Simulation summary

1. rhombohedral MnTe2V [R-3m], element: V: PBEsol+U+V (U and V by linear response) maximum atomic moment m_max within PBEsol+U+V 4.56 Bohr magnetons